Computed values

formula  symmetry  system  measured  theory  theoretical electronic band gap [eV]
CuBC4N4  P-43m, no. 215  -  -  HSE  4.81
InTiZnGa  Pmmm, no. 47  -  -  HSE  0.00
In4S3SeTe2  R3m, no. 160  -  -  HSE06+D3(BJ)  0.00
YHfCu4  P4/mmm, no. 123  -  -  r²SCAN  0.00
Cu2Ge4Sb5As  Cm  -  -  HSE  0.00
omega-Ti  -  +1.5% axial strain in the [0001] direction  unstrained Ti (hexagonal): band gap 0 eV (a metal, no gap)  optB88-vdW  0.00
Mg2CdZnO4  P-4m2, no. 115  -  -  DFT-LDA  1.44
Li2CdSnTe4  I-4, no. 82  -  -  rVV10  0.83
scheelite SrWO4  I41/a  -0.8% uniaxial strain along [110]  -  SCAN0  7.10
Hg3ZnS4  I-42m, no. 121  -  -  revM06  2.35
YGaO3  R-3c, no. 167  -  -  HISS  7.25
Ti2VSi3  Amm2, no. 38  at 12 GPa  -  HSE  0.00
LaAu2Cd  Fm-3m, no. 225  -  -  r²SCAN  0.00
stannite-type Cu2HgSnTe4  -  sheared by +2.25% between the [110] and [001] axes  -  PBEsol+D3(BJ)  0.00
Hf3PtS3Se5  P3m1  +1% biaxial strain in the (0001) plane  -  HSE  0.90
CaSn2Bi  P4/mmm, no. 123  -  -  LAK  0.00
InGa2Sb3  I-4m2  at 2 GPa  -  HSE  0.74
SnSi2  P3m1, no. 156  (0001) plane strained biaxially by +2.4%  -  GGA-PBEsol  0.00
PoCl  C2/m  +2.25% biaxial strain in the (001) plane  -  HSE06+D3(BJ)  0.94
CaZrP2  R-3m, no. 166  -  -  WC  0.00
TiSn2O6  P-31m, no. 162  fixed ZrSn2O6 cell  -  DD-RSH-CAM  4.68
SnHf3O8  Immm, no. 71  -  -  HSE  4.47
BaAuAgSnGe  C2  -  -  HISS+SOC  0.00
CsYTe2  R3m, no. 160  -  -  B1WC  2.22
Rb2HfCl6  P-3m1, no. 164  -  -  GGA-PBEsol  4.02
chalcopyrite CuGaTe2  I-42d  -  band gap 1.23 eV (chalcopyrite)  PBEsol+D3(BJ)  0.55
AgIn2  R-3m, no. 166  -  AgIn2 (C16, I4/mcm): band gap 0 eV (a metal, no gap)  HSE  0.00
Zn4SnS5  I4/mmm, no. 139  -  -  HSEsol  0.00
BaInFeF6  P3m1  -  -  HSE  2.65
Sn9Si  R3m  +2% biaxial strain in the (0001) plane  -  HSE  0.00
LaAuO2  R-3m, no. 166  at 12 GPa  -  HSE  3.65
beta-cristobalite SiO2  I-42d, no. 122  -  SiO2 (phase not stated): band gap 9.0 eV (indirect)  TM  5.91